Computed values

Compound; Theory; Remark; Closest Ru separation at the diffusion saddle point (lowest-barrier hop) [angstrom]; Height h at the TS of the most favorable hop, above the top atom of the clean surface [angstrom]; q_Bader at the saddle point of the easiest hop [e]; Adatom local spin magnetic moment, magnitude, by Hirshfeld analysis at the saddle of the minimum-barrier hop [μB]
single Cl adatom on the Ru(0001) surface; r2SCAN+rVV10; the program warned about an electronic state; 2.42; 2.02; -0.49; 0.00